According to PBE+D3(BJ), a (11-20)-oriented alpha-AlLiO2 surface (R-3m) (5.6 Å film) has an IP of 5.94 eV. Measurements on Co (Fm-3m) find a mean surface energy of 1.95 J/m² (solid-vapour, near melting point). At the DFT-PBEsol level, a (001)-oriented beta-Co surface (12.1 Å film) shows a surface energy γ of 2.92 J m⁻².